AM05 gives RuCoAl2 (space group P4/mmm) a calculated band-gap energy of 0.00 eV.